First-principles data

compound, system, theory, remark, result
elementary step CHCHC(O)CHCCHC* + * → CCHC(O)CHCCHC* + H* on Ru(0001), -, r2SCAN+rVV10//rev-vdW-DF2, not checked against measurements, ΔE_rxn (species adsorbed separately) -0.40 eV
amorphous Al2O3 with 7.2 OH per nm², "reaction C4H11O3Si* + H* → C4H10 + H2O3Si* at a full inhibitor layer of butyltrihydroxysilane (bound by Si(nBu)(OH)3 + OH* → SiC4H11O3* + H2O; 3.6 per nm²), 1.11 nm² cell", r2SCAN+rVV10, this method missed its lab check on layers' densities and losses; one patch of a glass that a learned potential made; the slab has a lower form, reaction energy to the adsorbed products -0.43 eV; ΔE_rxn to the separated products -0.05 eV; gaseous product desorption energy 0.38 eV